First-principles data

crystal, symmetry, theory, CBM effective mass [m₀]
InGa4AlP6, R3, LDA, 0.14